Simulation summary

* AlN, Li_Al-Hᵢ complex, charge 0, spin 1/2, about Cs symmetry, nucleus: N with 3 Al at 1.89 to 1.93 Å and 1 Li at 2.10 Å, with the most spin: DD-PBE0 on HSE06 geometries isotropic ¹⁴N hfcc 19.2 MHz, axial part b of the ¹⁴N hyperfine interaction (A∥ = a_iso + 2b) 35.1 MHz, CQ(¹⁴N) 5.61 MHz, net spin within the atom's Voronoi cell 0.749 electrons
* GaN, Ca_Ga-In_Ga complex, charge 0, spin 1/2, about C1 symmetry, nucleus: N with 3 Ga at 1.95 to 1.98 Å and 1 Ca at 2.26 Å, with the most spin: DD-PBE0 on HSE06 geometries isotropic ¹⁴N hfcc 25.4 MHz, axial part b of the ¹⁴N hyperfine interaction (A∥ = a_iso + 2b) 34.1 MHz, CQ(¹⁴N) 3.52 MHz, net spin within the atom's Voronoi cell 0.717 electrons